DFT results

Zr$_6$C$_3$N$_2$ in C2/m, No. 12 was studied in r²SCAN+SOC, where its energy of formation equals -1.40 eV per atom.